Calculated properties

[DFT-PBEsol] Ti at the (112̄2)[11̄00] symmetric tilt grain boundary in hcp Ru, 1.06 solutes per nm² of boundary (remark: the same calculation in r2SCAN missed its lab check): segregation energy at the most stable site, relative to the most stable site in bulk Ru (negative = bound) = -0.30 eV